Simulation summary

Calculations on AuCuO (Cmme) with GW (G₀W₀@PBE) (remark: doubtful: the step to a band edge, which was taken from another method's bands, may not hold here) yield a theoretical smallest direct gap of 0.351 eV.

With DFT-PBE, we obtain for Ba2LaO6Sb (R-3) (under biaxial strain of +1% in the (0001) plane) a hole conductivity effective mass (directional harmonic mean) of 7.288 m_0, a strain energy per atom of 2.027 meV/atom and a direction-averaged in-plane stress σip (positive for tension) of 1.920 GPa.

With DFT-PBEsol, we obtain for BN2Sb (R3m) (under biaxial strain of -1.6% in the (0001) plane) a N(E) within ~0.2 eV of EF of 0.218 states/eV per atom, an average Fermi velocity of 5.135 10⁵ m/s, a strain energy per atom of 9.070 meV/atom and a direction-averaged in-plane stress σip (positive for tension) of -8.990 GPa.

With GW (G₀W₀@LDA), we obtain for KNbO3 (P4mm) (+0.8% uniaxial strain along [100]) a theoretical smallest direct gap of 3.730 eV.

With DFT-r2SCAN, we obtain for AsCrFO4 (Pnma) a net magnetization of 0.29 μB/atom.

Calculations on Li2TiWO6 (R3) (on the lattice of Li2HfWO6) with DFT-PBEsol yield a theoretical smallest direct gap of 2.958 eV.

With DFT (LDA), we obtain for lithium niobite (LiNbO2) (uniaxial strain ∥ [0001]: -3.6%, transverse dimensions constant) a theoretical smallest direct gap of 1.610 eV.

With rev-vdW-DF2, we obtain for WTi3Se2Te6 (P3m1) a ΔHf of -0.55 eV per atom.

Calculations on CGeSi6 (Pm) (ε_biax = +3% in the (010) plane, all other strains zero) with DFT-PBEsol (remark: doubtful) yield a N(E) within ~0.2 eV of EF of 0.110 states/eV per atom.

With DFT-r2SCAN, we obtain for Sc4YN5 (scandium yttrium nitride) (R-3m) a theoretical bandgap energy of 0.34 eV.

With DFT-PBE, we obtain for Mn2BiCl (P3m1) (at 3 GPa) a volumetric change of -8.037 %.

With DFT (LDA), we obtain for Hf2S2SeTe (P3m1) (using the Mo2S2SeTe cell parameters) a theoretical bandgap energy of 0.00 eV.

With DFT-PBEsol, we obtain for the Pr-Au-Al compound PrAu2Al2 (P4/nmm) (ε_biax = +1.5% in the (110) plane, all other strains zero) a direction-averaged in-plane stress σip (positive for tension) of 2.750 GPa.

With DFT (LDA), we obtain for wurtzite ClCu (under biaxial strain of +3% in the (0001) plane) a lowest q = 0 optical phonon frequency ν_opt (minus sign if imaginary) of 24.69 cm⁻¹.

With DFT-HSE06, we obtain for an atomically thin sheet of PbPtSe4 (lead platinum selenide) (using the SnPtSe4 cell parameters) a theoretical bandgap energy of 0.46 eV.

With DFT-PBEsol, we obtain for As2CdGe (R3m) (pressure: 12 GPa) a V/N of 22.1 Å³ per atom.

Calculations on an atomically thin sheet of MoSSe with DFT-PBEsol (remark: doubtful) yield an electron effective mass m* of 0.53 m_0.

With DFT-PBE, we obtain for SrPbTi2O6 (strontium lead titanium oxide) (Pmm2) a V/N of 13.9 Å³ per atom.

Calculations on AlAs2Ga3P2 (Cm) (-1.5% uniaxial deformation along [001]) with HSEsol yield a theoretical smallest direct gap of 1.875 eV.

Calculations on NbSSe (P63mc) with PBE+D3(BJ) yield a V/N of 20.0 Å³ per atom.

With DFT-r2SCAN, we obtain for Hf3SnO8 (hafnium tin oxide) (P-4m2) (pressure: 6 GPa) a lattice parameter a of 3.536 angstrom, a lattice parameter c of 10.34 angstrom, a mass density of 10.05 g/cc and a mean nearest-neighbour distance of 2.035 angstrom.

With DFT (LDA), we obtain for ScGaO3 (R32) a V/N of 10.4 Å³ per atom.

Calculations on HfSnS4 (hafnium tin sulfide) (P-3m1) with LDA (VWN) yield a hole conductivity effective mass (directional harmonic mean) of 0.770 m_0.

Calculations on MgCdZnTe3 (magnesium cadmium zinc telluride) (P3m1) with PET-OMAD-S+D3(BJ) (machine-learned potential) yield a ΔHf of -0.43 eV per atom.